Simulation summary

r²SCAN run on TaAu3Zn2 (P4/mmm, tetragonal) finished: ρ = 15.42 g/cm³, mean nearest-neighbour (NN) spacing = 2.772 Å, lattice parameter a = 2.962 Å, cell length c = 11.08 Å, mean distance between the Au site and its first-shell neighbors = 2.922 Å
r²SCAN run on NiCuIn (Imma, orthorhombic) finished: ρ = 7.997 g/cm³, mean nearest-neighbour (NN) spacing = 2.537 Å, lattice parameter a = 5.300 Å, lattice parameter b = 6.498 Å, cell length c = 5.717 Å, avg. NN distance at the Cu site (10 neighbors) = 2.766 Å
r²SCAN run on MgYPt2 (Fm-3m, cubic) finished: ρ = 11.18 g/cm³, mean nearest-neighbour (NN) spacing = 2.896 Å, lattice parameter a = 6.688 Å, avg. NN distance at the Pt site (8 neighbors) = 2.896 Å
PBEsol run on SrYO4 (Cm, monoclinic) finished: ρ = 4.622 g/cm³, mean nearest-neighbour (NN) spacing = 1.931 Å, lattice parameter a = 6.748 Å, lattice parameter b = 3.839 Å, cell length c = 6.713 Å, angle between the a and c axes of the conventional cell = 96.35 deg
r²SCAN+D3(BJ) run on NbTe3Se8 (C2/m) finished: ρ = 5.748 g/cm³, mean nearest-neighbour (NN) spacing = 2.687 Å, lattice parameter a = 11.88 Å, lattice parameter b = 7.952 Å, cell length c = 6.773 Å, angle between the a and c axes of the conventional cell = 90.52 deg
r²SCAN run on NiRh3Zr8 (P422, tetragonal) finished: ρ = 7.817 g/cm³, mean nearest-neighbour (NN) spacing = 2.766 Å, lattice parameter a = 6.491 Å, cell length c = 5.532 Å, avg. distance from Rh to its 10 NNs = 2.791 Å, avg. distance from Ni to its 10 NNs = 2.767 Å
r²SCAN run on Zr2PdZn (P4/mmm, tetragonal) finished: ρ = 7.979 g/cm³, mean nearest-neighbour (NN) spacing = 2.881 Å, lattice parameter a = 3.393 Å, cell length c = 6.404 Å, avg. NN distance at the Zn site (12 neighbors) = 3.018 Å
r²SCAN run on Rb2BaThS4 (P2/m, monoclinic) finished: ρ = 4.290 g/cm³, mean nearest-neighbour (NN) spacing = 2.998 Å, lattice parameter a = 7.747 Å, lattice parameter b = 4.367 Å, cell length c = 8.056 Å, angle between the a and c axes of the conventional cell = 108.3 deg